Calculated properties

gas-phase dissociative electron attachment e⁻ + SiMe2Cl → SiMe2 + Cl⁻
functional: ωB97M-V//ωB97X-D3(BJ)
remark: not checked against measurements
thermochemical threshold energy at 0 K: 0.11 eV

the gas-phase ion-pair formation e⁻ + SeOF2 → SeF2⁺ + O⁻ + e⁻
functional: ωB97M-V//ωB97X-D3(BJ)
remark: not checked against measurements
thermochemical threshold energy at 0 K: 12.76 eV

the gas-phase dissociative ionization e⁻ + Si(OMe)3(StBu) → Si(OMe)3⁺ + StBu + 2 e⁻
functional: r2SCAN-D4//ωB97X-D3(BJ)
remark: not checked against measurements
thermochemical threshold energy at 0 K: 10.06 eV

the gas-phase dissociative electron attachment e⁻ + BCl(OMe) → BCl⁻ + OCH3
functional: B2GP-PLYP-D3(BJ)//ωB97X-D3(BJ)
remark: not checked against measurements
thermochemical threshold energy at 0 K: 4.31 eV

the gas-phase dissociative ionization e⁻ + HC3N → NCCC⁺ + H + 2 e⁻, parent molecule: cyanoacetylene
functional: B2GP-PLYP-D3(BJ)//ωB97X-D3(BJ)
remark: this method's mean absolute error is over its lab check's limit; spin-contaminated
thermochemical threshold energy at 0 K: 17.62 eV

gas-phase dissociative ionization e⁻ + SnH2(NMe2) → SnH2 + NMe2⁺ + 2 e⁻
functional: CCSD(T)//ωB97X-D3(BJ)
remark: not checked against measurements; a ground state's spin is unsure; the ion is taken intact, though it has a lower isomer
thermochemical threshold energy at 0 K: 10.56 eV

gas-phase reaction e + (CF3CO)2O → CF3C(O)OC(O)CF2⁺ + F + 2e with rearrangement of the fragment ion, parent molecule: trifluoroacetic anhydride
functional: B2GP-PLYP-D3(BJ)//ωB97X-D3(BJ)
remark: this method's mean absolute error is over its lab check's limit
thermochemical threshold energy at 0 K: 12.95 eV

e + LaHCl2 → Cl + LaHCl+ + 2e (dissociative ionization, gas phase)
functional: CCSD(T)//ωB97X-D3(BJ)
remark: not checked against measurements
thermochemical threshold energy at 0 K: 11.06 eV

Cl⁻ production by DEA to gas-phase HfCl3(NH3) with HfCl2(NH3) as the neutral fragment
functional: B2GP-PLYP-D3(BJ)//ωB97X-D3(BJ)
remark: not checked against measurements
thermochemical threshold energy at 0 K: 1.89 eV

dissociative electron attachment to gas-phase SiHCl2Br yielding SiHCl2⁻ + Br
functional: r2SCAN-D4//ωB97X-D3(BJ)
remark: not checked against measurements
thermochemical threshold energy at 0 K: 1.75 eV

the gas-phase dissociative ionization e⁻ + MgH(NHMe) → Mg(NHMe)⁺ + H + 2 e⁻
functional: CCSD(T)//ωB97X-D3(BJ)
remark: not checked against measurements
thermochemical threshold energy at 0 K: 9.98 eV

gas-phase dissociative electron attachment e⁻ + RhCp(py) → RhCp⁻ + pyridine, py: pyridine
functional: PBE0-D3(BJ)//ωB97X-D3(BJ)
remark: not checked against measurements
thermochemical threshold energy at 0 K: 1.41 eV